cubic NaCaSb (F-43m, cubic) by LDA => formation energy -0.82 eV per atom
monoclinic Zn2HgO3 (C2/m, monoclinic) by SevenNet-l3i5+D3(BJ) (machine-learned potential) => volume 12.3 Å^3/atom